Simulation summary

Within SevenNet-0+D3(BJ) (machine-learned potential), monoclinic ordered MgZnSi₀.₅Ge₀.₅O₄ (Cm, #8) is found to have a volume per atom of 11.4 Å³ per atom. The (112̄0) facet of rhombohedral AgI₅Na₄ (R3̄m, #166) (6.7 Å slab) was studied in HSE06, where its VBM depth below vacuum equals 5.67 eV.